Compound; Space group; System; Method; Nearest-neighbour Cu–S distance, charge state +1 [Å]; Nearest-neighbour Cu–S distance, charge state 0 [Å]
3R-MoS2; R3m; interstitial Cu; DD-RSH-CAM; 2.13; 2.14